Simulation summary

Crystal  Symmetry  System  Method  Remark  E_vac − E_F [eV]  experimental value
FeB4  Pnnm  (010) surface, 5.3 Å film  WC  -  5.94  -
ordered GeSTe0.5Se0.5  -  two-dimensional structure  hybrid DFT (HSE06)  doubtful: this k-mesh is coarse for a metal  4.83  -
fluorite-type nickel disilicide(111)  -  15.6 Å film  DFT (r2SCAN)  -  4.67  NiSi2 (Fm-3m): work function = 5.03 eV
Fe3Ni2(0001)  R-3m, No. 166  8.2 Å film  DFT (LDA)  -  3.65  -
molybdenum digermanide  -  (001)-oriented film, about 8 Å thick, with Al for the outermost Ge  DFT (PBEsol)  -  3.43  -
CoAgAl  P3m1  (11-20) surface, 4.2 Å film  DFT (PBEsol)  -  4.03  -
CoCu2(110)  I4/mmm, No. 139  8.7 Å film  revPBE  -  4.24  -
WSi2  -  (110) film, about 11 Å thick, with Nb for the outermost W  DFT (PBEsol)  -  3.76  -
NiAs-type molybdenum mononitride(10-10)  P63/mmc, No. 194  5.0 Å film  DFT (PBE)  -  4.82  MoN (phase not stated): work function = 5.33 eV (capacitor top electrode material)
PdPtF6(11-20)  R-3, No. 148  5.3 Å film  DFT (PBEsol)  -  7.79  -
PbS  -  (001) film, about 15 Å thick, with Cd for the outermost Pb  DFT (LDA)  -  5.27  -
TiTaNbMo3(010)  Cmm2, No. 35  6.8 Å film  DFT (PBE)  -  4.31  -
Al2CS(11-20)  R3m, No. 160  5.1 Å film  DFT (PBEsol)  -  3.67  -
PtNi2(10-11)  P-3m1, No. 164  4.3 Å film  DFT (PBE)  -  4.78  -
VCr2O6(001)  P42/mnm, No. 136  8.6 Å film  DFT (PBEsol)  -  4.51  -
yttrium oxytelluride(100)  I4/mmm, No. 139  9.7 Å film  DFT (LDA)  -  3.60  -